Task: estimate the PBEsol result for an Al4RhIr2Ca(10-10) slab (#166) (film 6.1 angstroms in thickness).
Answer: N(E) within ~0.2 eV of EF 0.407 states/eV per atom

Task: estimate the vdW-DF2 result for Cu2Ag8Mn (#12) (remark: doubtful: it includes the strain energy of another functional's geometry).
Answer: E_f 0.26 eV per atom